First-principles data

| compound | space group | system | method | remark | μ_Pt in the PAW sphere at defect charge state q = +5 [Bohr magnetons] | μ_Pt in the PAW sphere at defect charge state q = +1 [Bohr magnetons] |
|---|---|---|---|---|---|---|
| rhombohedral TiBaO₃ | R3m, rhombohedral | substitutional platinum on the barium site | DFT (r2SCAN) | the spin is unsure; this charge state isn't settled | 0.19 | 0.56 |